a free-standing (010) film of 6 cation layers cut from polar orthorhombic (Pca21) HfO2, polar axis c, 2×1 cell, bare, doped with 1 Al for Hf and 1 interstitial H per 53 Å² cell, dopants in the middle layers; r2SCAN+rVV10 (remark: not checked against measurements); ΔE_sol(Al) (corundum + H2O in, monoclinic HfO2 out) 0.316 eV per Al
isolated slab with 6 metal-atom layers built from bulk ferroelectric Pca21 ZrO2 in the (111) orientation, polar axis along c, 1×2 cell of 92 Å² with 2 Al on Zr sites in the middle layers, 1 O vacancy, and 2 each of OH⁻ added on the positive face and H⁺ on the negative face; LDA on r2SCAN+rVV10 geometries (remark: not checked against measurements); E_sol(Al) w.r.t. α-Al₂O₃ and monoclinic ZrO2 1.731 eV per Al
free-standing TiO2 in the rutile structure (P42/mnm, (110) slab, thickness = 6 cation layers), p(2×1), clean surfaces, 1 substitutional Al at Ti sites with 1 F at O sites per 38 Å² cell, dopants in the surface cation layer; one-shot HSE06 on r2SCAN+rVV10 orbitals and geometries (remark: not checked against measurements); solution energy (taking up corundum and HF and giving off rutile TiO2 and H2O) -0.392 eV per Al